At the HSE06 on r2SCAN geometries level, ZnO (hexagonal, P63mc) with 6.25% La occupancy on the Zn site (2.6×10²¹ cm⁻³) (periodic charge-neutral doping, pristine r2SCAN lattice constants, SOC not included) (remark: not checked against measurements) shows an E_F relative to the CB edge (undoped host, equal number of excess electrons, jellium countercharge) of 1.854 eV.
According to r2SCAN (VASP), Mg substituting for Al at the (111) antiphase boundary in Al3Sc in Pm-3m (1/2[1-10] translation across the fault plane) (remark: not checked against measurements) has an E_seg at the site nearest the fault plane, negative for binding of 0.093 eV, a segregation energy at the lowest-energy site near the fault (negative = bound) of -0.292 eV and a change in the fault energy per 1% of sites (of the Al sites, estimated for a dilute random solution) of 0.6 mJ/m².
At the r2SCAN + spin-orbit coupling + Boltzmann transport level, LuPdAl in P-62m (remark: the same calculation in r2SCAN missed its lab check; the phonons aren't converged; the lattice has imaginary phonons at 295 K in one or more functionals) shows a phonon-limited electrical resistivity along a at 673 K of 93.6 μΩ·cm, a ρ_c(673 K), phonon-limited of 43.7 μΩ·cm and a direction-averaged phonon-limited resistivity at 673 K of 67.8 μΩ·cm.
At the optB88-vdW//rev-vdW-DF2 level, the dissociation of Ta(cyclo[CCHCHCHCH])* into Ta* and cyclo[CCHCHCHCH]* on the Si-terminated TaSi2(10-12) surface (remark: this method puts whole depositions too far uphill) shows a reaction energy relative to isolated adsorbed species, without coadsorbate interactions of 1.98 eV.
According to HSE06 on r2SCAN+rVV10 geometries, zinc blende Ga0.75Sc0.25N with Al on 33.3% of the cation sites (stress-free, one quasi-random Ga20Al16Sc12N48 cell) (remark: this method missed its lab check) has a calculated bandgap (counting any defect levels) of 4.11 eV.
At the r²SCAN level, substitutional Al on the Nb site in ferroelectric LiNbO3 (remark: this charge state isn't settled) shows a net atomic charge of Al from Bader analysis, defect charge state +4 of 2.60 e, a net atomic charge of Al from Bader analysis, defect charge state +3 of 2.59 e, a net atomic charge of Al from Bader analysis, defect charge state +1 of 2.60 e and a net atomic charge of Al from Bader analysis, defect charge state -2 of 2.60 e.
According to rev-vdW-DF2, *NH2N → *NH2 + *N over Mo(110) (remark: this method missed its lab check) has an intrinsic activation energy of the surface step, from the adsorbed reactant of 0.56 eV.
According to rev-vdW-DF2, CN adlayer/TiSi(210) (Si-terminated, b < c < a) (lateral cell area: 0.97 nm²) has a φ (coverage 1.0 nm⁻²) of 4.75 eV, a mean Bader partial charge summed over each adsorbate, at 1.0 adsorbates per square nanometer of -1.59 e, a φ (coverage 2.1 nm⁻²) of 4.90 eV, a mean Bader partial charge summed over each adsorbate, at 2.1 adsorbates per square nanometer of -1.55 e, a φ (coverage 3.1 nm⁻²) of 5.34 eV and a mean Bader partial charge summed over each adsorbate, at 3.1 adsorbates per square nanometer of -1.29 e.
At the optB88-vdW//r2SCAN+rVV10 level, the reaction Ru(tmm)(CO)3 → Ru(tmm)(CO)2* + CO (Ru(tmm)(CO)3 = tricarbonyl(trimethylenemethane)ruthenium) at a full inhibitor layer of butyltrihydroxysilane (bound by Si(nBu)(OH)3 + NH2* → SiC4H11O3* + NH3; 3.4 per nm²) on amorphous Si3N4 with 4.3 NH2 and 4.3 NH per nm² (1.16 nm² cell) (remark: not checked against measurements; from a constrained structure, not a true saddle; its edge-sharing tetrahedra may be unusually reactive; one patch of a glass that a learned potential made; the slab has a lower form) shows an E_TS relative to the separated reactants of 3.86 eV, an activation energy E_a referenced to the adsorbed state of 4.59 eV and a transition-state energy difference between the inhibited and uninhibited surfaces (inhibited − uninhibited, each at its best site) of 3.15 eV.
At the ωB97X-D3(BJ) level, the gas-phase insertion pathway from NbBr5 + SiCl2 to Nb(SiBrCl2)Br4 shows a r(Nb–Br) of the reacting bond in the first reactant of 2.45 angstrom, a Mayer bond order of the reacting Nb-Br bond in the first reactant of 1.16 and a Hirshfeld partial charge on the Nb atom of the first reactant of 0.61 e.
At the ωB97M-V//ωB97X-D3(BJ) level, gaseous SiF3Br (name: bromotrifluorosilane) shows a positive-ion energy change on relaxing from the neutral's geometry of -0.55 eV.
According to rev-vdW-DF2, an ordered monolayer of the alcohol C18H38O (R-OH → RO* + H*, R = octadecyl, H* on a surface anion) on uncoated Cu2O(111) substrate (packing density 3.23 molecules/nm², 1 per supercell) (remark: this kind of calculation missed its lab check; such changes were mostly too negative; a non-stoichiometric surface may be more stable; protons moved, so the layer isn't quite the equation's product; includes a rearrangement of the surface) has a WF shift vs. uncoated substrate (flat-band vacuum-level step) of -1.91 eV.
According to HSE06 on r2SCAN geometries, an O atom (bonded to 1 In and 2 Ga; 3.90 Å from the defect) at interstitial H (charge -1; as H on metal; nearest metals In at 1.7 Å, Zn at 2.8 Å, Ga at 3.6 Å and Ga at 3.8 Å) in underdense amorphous InGaZnO4 of density 4.75 g/cm³ (remark: such values missed their lab check; a learned potential made the glass; usually not the lowest form at this charge) has a nuclear quadrupole coupling constant C_Q of ¹⁷O of 5.64 MHz.
According to ωB97M-V//ωB97X-D3(BJ), gaseous TaEtCl (name: chloro(ethyl)tantalum) (remark: a ground state's spin is unsure) has a ground-state 2S + 1 value of 2.
At the HISS level, an N dangling bond (backed by two Si) near the interface of Si3N4 on the polar faces of GaN (2.7 Å into the amorphous Si3N4 from interface 1, the Ga face, (0001), of GaN against Si3N4, total charge 0, reaction: N• + H2 → N-H + H) (remark: one path at one site in one model; the bonds that change differ from those named; the released atom ends up bonded, not free; not checked against measurements) shows an initial-state energy relative to the isolated neutral dangling bond and gas-phase H2 of 0.92 eV, a transition-state energy relative to the isolated neutral dangling bond and gas-phase H2 of 1.60 eV, a ΔE_FS vs. DB⁰ + H2(g) of -0.68 eV and a reaction energy referenced to isolated reactants, with the products fully separated of -0.31 eV.
According to r2SCAN-D4/SMD//B3LYP-D4 with no outer waters, the aqueous equilibrium [Ca(H2O)9]²⁺ + C6H4O2²⁻ ⇌ [Ca(C6H4O2)(H2O)6] + 3 H2O (ligand, in any protonation state: catecholate) (remark: the same calculation in ωB97M-V/SMD missed its lab check; the method's mean absolute error on like measurements is 8.8 log units) has a decadic logarithm of the complexation constant at 25 °C of 17.5.
According to optB88-vdW//rev-vdW-DF2, Nb2P5 in Pnma (remark: not checked against measurements) has a ΔG_f(200 °C) in the harmonic approximation, relative to solid Nb and black P of -0.562 eV atom⁻¹, a ΔG_f(300 °C) in the harmonic approximation, relative to solid Nb and black P of -0.557 eV atom⁻¹ and a ΔG_f(400 °C) in the harmonic approximation, relative to solid Nb and black P of -0.551 eV atom⁻¹.
At the PBEsol (partly with r2SCAN force constants) + T-matrix and Boltzmann transport level, an interstitial As atom in diamond (C) (300 K, defect conc. 1E20/cm3, q = +1, 2 unpaired e⁻, relaxation-time approx., excl. free-carrier scattering) (remark: the same calculation in r2SCAN missed its lab check on dopants that give free carriers; leaves out scattering by the defect's spin or reorientation; from a small supercell, whose images affect the defect strongly) shows a frequency below which phonons contribute 50% of κ_L of 5.4 THz and a phonon MFP at 50% thermal conductivity accumulation of 160 nm.
According to PBEsol (partly with r2SCAN force constants) + T-matrix and Boltzmann transport, a Pd substitutional in diamond-cubic Ge in Fd-3m (neutral defects at 1e20 cm⁻³) (remark: the same calculation in r2SCAN missed its lab check; the change in the bonds probably reaches beyond the atoms calculated; rough, as its electronic state depends on the k-points; the host's gap nearly or wholly closes in this functional; rough, as an atom is too loosely held to be harmonic; the force constants are rough) has an average phonon-defect scattering rate at 0.5 THz due to the mass difference only of 0.0031 ns⁻¹, an average phonon-defect scattering rate at 1 THz due to the mass difference only of 0.065 ns⁻¹, an average phonon-defect scattering rate at 1.5 THz due to the mass difference only of 0.77 ns⁻¹, an average phonon-defect scattering rate at 2 THz due to the mass difference only of 6.1 ns⁻¹, an average phonon-defect scattering rate at 3 THz due to the mass difference only of 4.8 ns⁻¹ and an average phonon-defect scattering rate at 4 THz due to the mass difference only of 1.6 ns⁻¹.
At the r2SCAN+rVV10 + spin-orbit coupling level, Ti-for-W substitution in a freestanding 2H-phase WS2 monolayer (remark: depends on the cell's size; such values missed their lab check) shows a (+1/0) thermodynamic transition level above the valence band edge of -0.20 eV, a (+1/0) thermodynamic transition level below the conduction band edge of 1.91 eV and a vacuum-referenced (+1/0) charge transition level of -5.93 eV.
According to binary-encounter-Bethe (BEB) theory on Hartree-Fock orbitals with an ωB97M-V threshold, gaseous SbHBr2 (name: dibromohydridoantimony) (remark: not checked against measurements) has a total EI cross section (10 eV) of 0.0446 Å², a total EI cross section (12 eV) of 0.680 Å², a total EI cross section (15 eV) of 2.87 Å², a total EI cross section (20 eV) of 6.25 Å², a total EI cross section (30 eV) of 10.2 Å² and a total EI cross section (50 eV) of 12.6 Å².
According to r2SCAN with HSE06 band edges + a polaron self-interaction correction, substitutional In on the Hf site in HfZrO4 in P-1 (ordered alloy) (remark: a charge may not be stable; the host's gap may be too narrow; the carriers probably lie mostly on the host's atoms; this method missed its lab check) has a (+1/0) thermodynamic transition level above the valence band edge of 0.66 eV, a (+1/0) thermodynamic transition level below the conduction band edge of 4.72 eV, a (0/−1) thermodynamic transition level above the valence band edge of 0.77 eV and a (0/−1) thermodynamic transition level below the conduction band edge of 4.60 eV.
According to r2SCAN ΔSCF on r2SCAN+rVV10 geometries, a C atom (bonded to 3 H and C; C-C 1.48 Å) of intact adsorbed acetylacetone (enol) on adsorbate-free (111) surface of CoSi2 with Si/Co/Si as its top three atomic layers (at a coverage of 0.91/nm²) (remark: not checked against measurements) has a core-level C 1s binding-energy shift (relative to C bonded to 3 H and C in gaseous Hacac, 1.49 Å from its heavy neighbour, after adding the adsorbate-free surface's work function) of -0.75 eV, an initial-state part of the C 1s shift (relative to C bonded to 3 H and C in gaseous Hacac, 1.49 Å from its heavy neighbour, after adding the adsorbate-free surface's work function) of 1.30 eV and a final-state (screening) part of the C 1s shift (relative to C bonded to 3 H and C in gaseous Hacac, 1.49 Å from its heavy neighbour, after adding the adsorbate-free surface's work function) of -2.05 eV.
At the r²SCAN level, the bcc Mo(110) / 7.5 C atoms per nm² / CsCl-type NiAl(110) junction (sequence from the lowest layer up, 9:6 near-coincidence of surface cells, strains within 2.5%, 16° rotation between one crystal's close-packed rows and the next's) (remark: this method missed its lab check; an idealized interface) shows a W_sep at the weakest cut of 3.29 J m⁻².